First-principles data

GGA-PBE run on Sb₄Bi₃Br₃ [C2/m], at 2 GPa finished: first-shell Bi bond distance (max.) = 3.173 angstrom, relative change in volume ΔV/V0 = -9.811 %
r2SCAN meta-GGA run on 4H-SiC, +4.5% biaxial strain in the (0001) plane finished: energy difference ΔE with respect to the unstrained lattice = 73.00 meV/atom, average in-plane stress (σxx + σyy)/2 (tensile > 0) = 22.90 GPa
r2SCAN meta-GGA run on MgAg₂ [Immm], -0.75% uniaxial strain along [001] finished: density of states within about 0.2 eV of the Fermi energy = 0.286 states/eV per atom, mean Fermi velocity ⟨vF⟩ = 12.96 10⁵ m/s, energy difference ΔE with respect to the unstrained lattice = 0.079 meV/atom, uniaxial stress σ (positive in tension) = -0.360 GPa
GGA-PBE run on BaCaLuAsO₆ [F4̄3m] finished: V/N = 13.2 Å³/atom
GGA-PBE run on TaS2, sheet, +1% biaxial strain in its plane finished: work function Φ = 5.93 eV
B3LYP run on MgO, -1.5% uniaxial strain along [111] finished: calculated band gap = 6.69 eV; vs experimental value: unstrained MgO (Fm-3m): band gap = 8.0 eV (probably optical gap)
DFT-LDA run on KSn2SbF2 [P-6m2], at 2 GPa finished: density of states within about 0.2 eV of the Fermi energy = 0.123 states/eV per atom
PBE+D4 run on InGaAl2N4 [Cm], +4.5% uniaxial strain along [001] finished: V/N = 12.2 Å³/atom
DFT-LDA run on TiN, -4.5% biaxial strain in the (001) plane finished: density of states within about 0.2 eV of the Fermi energy = 0.356 states/eV per atom, mean Fermi velocity ⟨vF⟩ = 7.929 10⁵ m/s, energy difference ΔE with respect to the unstrained lattice = 108.5 meV/atom, average in-plane stress (σxx + σyy)/2 (tensile > 0) = -46.21 GPa
CHGNet 0.3.0 (machine-learned potential) run on KNbO₃ [Pm3̄m], +2% biaxial strain in the (001) plane, other dimensions held finished: energy difference ΔE with respect to the unstrained lattice = 13.62 meV/atom, average in-plane stress (σxx + σyy)/2 (tensile > 0) = 7.861 GPa
PET-OMAD-S (machine-learned potential) run on Sn₃Sb₂Te₆ [C2/m] (remark: without LO-TO splitting) finished: top zone-centre optical mode = 123 cm-1
CHGNet 0.3.0 (machine-learned potential) run on ordered In₀.₅Ga₀.₅P [R3̄m] finished: V/N = 19.4 Å³/atom
HSE06@PBE run on ordered W₀.₅Mo₀.₅Te₂ [P6̄m2], -0.5% biaxial strain in the (0001) plane finished: calculated direct band gap = 1.511 eV
GGA-PBE run on BaSnTi₂O₆ [Pmm2] (remark: doubtful) finished: effective mass of electrons = 1.27 m_0
GGA-PBEsol run on Ru₅Co₄Ni [P4/mmm] finished: largest atomic spin magnetic moment = 1.278 μB
PET-OMat-S (machine-learned potential) run on TaSi₄C₅ [P3m1] finished: B0 = 198 GPa
PBEsol+D3 run on Li₆S₂HI [C2], +3% biaxial strain in the (001) plane, other dimensions held finished: effective mass of electrons = 0.44 m_0
GGA-PBE run on Sc2AlN3 [P-3m1], +2.4% uniaxial strain along [0001], other dimensions held finished: effective mass of electrons = 0.32 m_0
rev-vdW-DF2 run on WSnSe₄ [P6̄m2] finished: elastic modulus C33 = 36.63 GPa, elastic modulus C44 = 5.09 GPa, ν_VRH = 0.310
HSE06@PBE run on WSSe, ultrathin sheet (remark: doubtful) finished: IP = 5.99 eV
DFT-LDA run on Y4As2S3 [P-6m2] finished: enthalpy of formation = -1.84 eV per atom
PET-MAD-S 1.6+D3(BJ) (machine-learned potential) run on AgCuCl₂ [P4̄m2] (remark: without LO-TO splitting) finished: top zone-centre optical mode = 259 cm-1
GGA-PBEsol run on ordered W₀.₅Mo₀.₅C [Pmm2], +3.38% shear strain between [100] and [010] finished: mean NN distance = 2.157 angstrom, shortest Mo–neighbor distance in the first coordination shell = 2.158 angstrom, first-shell Mo bond distance (max.) = 2.221 angstrom
GGA-PBE run on Ni3Sn2Sb2 [C2/m], +1% biaxial strain in the (001) plane finished: first-shell Sn bond distance (max.) = 2.988 angstrom, lattice strain Δd/d0 of the (001) planes = -0.934 %
r2SCAN meta-GGA run on Mg₂Cd₃ZnTe₆ [C222], -0.5% uniaxial strain along [100] finished: effective mass of electrons = 0.14 m_0
PBE+D3(BJ) run on Sb₂S₃ [R3̄m], -2.4% biaxial strain in the (0001) plane finished: a = 3.785 angstrom, lattice parameter c = 27.83 angstrom, density = 4.900 g/cc, mean NN distance = 2.685 angstrom, shortest Sb–neighbor distance in the first coordination shell = 2.644 angstrom, first-shell Sb bond distance (max.) = 2.850 angstrom; vs experimental value: unstrained Sb2S3 (black, Pnma): density = 4.64 g/cm³ (298 K)
GGA-PBEsol run on Pb₄FeRuTa₂O₁₂ [I4/mmm] finished: enthalpy of formation = -1.75 eV per atom
GFN1-xTB (tight binding) run on GaIn₂BN₄ [Cm], at 4 GPa finished: V/N = 12.6 Å³/atom
r²SCAN+rVV10 run on ordered WS₁.₇₅Se₀.₂₅ [Cm] finished: harmonic mean of the directional hole effective masses = 0.625 m_0
GFN1-xTB (tight binding) run on ZrSi2N4 [Pm], -2.4% uniaxial strain along [010] finished: calculated direct band gap = 1.392 eV
PET-MAD-S 1.6 (machine-learned potential) run on Zr₃Si₃N₈ [Pm] finished: enthalpy of formation = -1.31 eV per atom
GGA-PBE run on V₂MnCoAs₂ [R3m], -3% biaxial strain in the (11-20) plane finished: min. optical phonon freq. at Γ (imag. as negative) = 140.1 cm-1